Calculated properties

When O2 adsorbed on Ru(0001) precovered with 2.9 PF3 per nm² (1.02 nm² cell) is calculated with rev-vdW-DF2 (remark: an adsorbed state may be short-lived), the shortest bond from adsorbate O to surface Ru is 1.95 Å and the O-O bond length within the adsorbate is 1.50 Å.